{"compound": "baddeleyite-type HfO2", "system": "pair made of a titanium-on-hafnium substitution and a silicon-on-hafnium substitution, charge +1, spin 1/2, about C1 symmetry, nucleus: Si with 5 O at 1.70 to 1.88 Å, part of the defect, 1.77 Å from the atom with the most spin", "method": "HSE", "remark": "a lower, rearranged state exists", "site spin magnetisation (Voronoi-cell integration) [electrons]": -0.007, "s contribution to the site's PAW-sphere spin magnetisation [electrons]": -0.002, "PAW-sphere p spin population of the atom [electrons]": -0.004, "atomic d spin population ρd (PAW sphere) [electrons]": -0.001}